Computed values

At the PET-OMAD-S (machine-learned potential) level, the Pt2Nb3Ta3(10-10) surface (R32) (4.2 Å thick layer) shows a surface energy of 2.71 J/m².
According to HISS, the (10-10) surface of BaY3Ru (P63/mmc) (20.2 Å film) (remark: doubtful: it includes the strain energy of another functional's geometry) has a surface energy of 0.55 J/m².